r²SCAN predicts that zb-ZnO:La with La on 8.33% of cation sites and compensating cation vacancies on 4.17% (fully relaxed, single Zn42La4O48 SQS) (remark: not checked against measurements) has an energy above the wurtzite phase of 5.3 meV per formula unit.

HSE06 on r2SCAN+rVV10 geometries predicts that zb-AlN with 18.8% of the cations replaced by Be and 6.25% of the N sites left vacant for charge compensation (fully relaxed, single Al39Be9N45 SQS) (remark: not checked against measurements) has an energy above the wurtzite phase of 110.2 meV per formula unit.

r2SCAN+rVV10 gives B1-phase GaN with Be occupying 4.17% and Ti occupying 4.17% of cation sites (fully relaxed, single Ga44Be2Ti2N48 SQS) (remark: this method missed its lab check) an energy above the wurtzite phase of 823.5 meV per formula unit.

HSE06 on r2SCAN+rVV10 geometries gives rock salt AlN with Zn on 25% of the cation sites and Mo on 8.33% of the cation sites (stress-free, one quasi-random Al32Zn12Mo4N48 cell) (remark: the same calculation in r2SCAN+rVV10 missed its lab check; an electronic state is unsure; a structure has almost no gap, so the k-mesh may be too coarse) an energy above the wurtzite phase of 320.5 meV per formula unit.

GGA-PBEsol gives Ca-substituted ZnO in the layered hexagonal phase, kept flat, with Ca at 41.7% cation-site occupancy (fully relaxed, single Zn28Ca20O48 SQS) (remark: not checked against measurements) an energy above the wurtzite phase of 32.5 meV per formula unit.

r²SCAN gives vacancy-compensated Li-substituted B1-ZnO (dopant cation fraction 4.17%, 2.08% of O sites empty) (fully relaxed, single Zn46Li2O47 SQS) (remark: the same calculation in r2SCAN+rVV10 missed its lab check) an energy above the wurtzite phase of 171.0 meV per formula unit.

LDA predicts that cubic zinc-blende AlN with 25% of the cations substituted by Ca and 25% by Ge (fully relaxed, single Al24Ca12Ge12N48 SQS) (remark: not checked against measurements) has an energy above the wurtzite phase of 92.6 meV per formula unit.

LDA gives rock salt ZnO with Na on 8.33% of the cation sites and Y on 8.33% of the cation sites (stress-free, one quasi-random Zn40Na4Y4O48 cell) (remark: the same calculation in r2SCAN+rVV10 missed its lab check) an energy above the wurtzite phase of 91.2 meV per formula unit.

GGA-PBEsol predicts that sphalerite-type ZnO with Se on 2.08% of the anion positions (relaxed lattice, Zn48O47Se simulation cell) (remark: not checked against measurements) has an energy above the wurtzite phase of 12.4 meV per formula unit.

HSE06 on r2SCAN+rVV10 geometries predicts that AlN with dual cation substitution by Be (16.7%) and Ge (16.7%) in the layered-hexagonal (h-BN-type) phase, layers held planar (fully relaxed, single Al32Be8Ge8N48 SQS) (remark: not checked against measurements) has an energy above the wurtzite phase of 323.8 meV per formula unit.

r²SCAN gives layered hexagonal (held flat) AlN with Be on 25% of the cation sites and Sn on 25% of the cation sites (stress-free, one quasi-random Al24Be12Sn12N48 cell) (remark: not checked against measurements) an energy above the wurtzite phase of 303.6 meV per formula unit.

HSE06 on r2SCAN+rVV10 geometries predicts that cubic zinc-blende GaN with 2.08% of the cations substituted by Li and 4.17% by Hf (fully relaxed, single Ga45Hf2LiN48 SQS) (remark: not checked against measurements) has an energy above the wurtzite phase of 30.2 meV per formula unit.

r2SCAN+rVV10 predicts that zinc blende ZnS with Cd on 25% of the cation sites (stress-free, one quasi-random Zn36Cd12S48 cell) (remark: not checked against measurements) has an energy above the wurtzite phase of -2.0 meV per formula unit.

HSE06 on r2SCAN+rVV10 geometries predicts that Al0.75Sc0.25N with dual cation substitution by Mg (2.08%) and Zr (2.08%) in the layered-hexagonal (h-BN-type) phase, layers held planar (fully relaxed, single Al34Sc12ZrMgN48 SQS) (remark: not checked against measurements) has an energy above the wurtzite phase of 101.1 meV per formula unit.

HSE06 on r2SCAN+rVV10 geometries predicts that ZB Al0.75Sc0.25N:Be,O (8.33% of cations replaced by Be, 8.33% of anions by O) (fully relaxed, single Al32Sc12Be4N44O4 SQS) (remark: not checked against measurements) has an energy above the wurtzite phase of 104.0 meV per formula unit.

r2SCAN+rVV10 gives cubic zinc-blende AlN with 4.17% of the cations substituted by Li and 4.17% by P (fully relaxed, single Al44Li2P2N48 SQS) (remark: not checked against measurements) an energy above the wurtzite phase of 76.7 meV per formula unit.